Simulation summary

1. kesterite-type ZnCu2GeTe4, under uniaxial strain of +1% in the [001] direction: HSE06 theoretical smallest direct gap 0.713 eV
2. GeClF3 (Cmc2_1, No. 36), at a pressure of 3 GPa: LDA mean electron effective mass 0.51 m_e
3. CoPt3Al12 (P4/mmm), -1.5% biaxial strain in the (001) plane: r²SCAN volume 14 Å³/atom
4. GaCd2CuS4 (I-42m, No. 121): SCAN0 theoretical band gap 2.8 eV
5. In2GaBP4 (I-42m): r²SCAN density 4.454 g/cm³, mean distance to the nearest neighbour 2.204 Å, lattice constant a 5.403 Å, lattice constant c 11.09 Å, mean distance from the P site to its first shell of neighbours 2.033 Å
6. BiTe2 (C2/m, No. 12): WC theoretical band gap 0.0 eV
7. Cd6S2SeTe3 (Cm, No. 8): PBEsol volume 30 Å³/atom
8. Al2Co3Ti (P4/mmm, No. 123): r²SCAN net magnetic moment 0.2 μB/atom
9. ScGe3 (P6_3/mmc, No. 194): r²SCAN formation energy -0.2 eV/atom
10. CoMg4STe4 (I-4, No. 82): HSE06 largest spin moment on one atom 2.535 μB
11. VTe5 (Cmcm, No. 63): r²SCAN net magnetic moment 0.2 μB/atom
12. Ru3Ni4Co (Cmm2, No. 35): PBEsol formation energy 0.1 eV/atom
13. rock salt chromium monocarbide, (001) plane strained biaxially by -3%, remaining dimensions unchanged: PBEsol mean distance to the nearest neighbour 1.956 Å, shortest distance from C to its first shell of neighbours 1.956 Å, longest distance from C to its first shell of neighbours 2.016 Å
14. C2H18CdN2O12S2 (P-1, No. 2): AK13 theoretical smallest direct gap 6.530 eV
15. Ni2NdMgP2 (P-3m1, No. 164): SevenNet-l3i5 (machine-learned potential) shear modulus (Hill average) 50.51 GPa, Young's modulus (Hill average) 134.3 GPa, elastic constant C11 230.9 GPa, elastic constant C12 105.7 GPa, elastic constant C13 101.1 GPa, elastic constant C33 144.7 GPa
16. Rh4Ir (R-3m): PBEsol lowest optical phonon at the zone centre (negative if imaginary) 81.24 cm⁻¹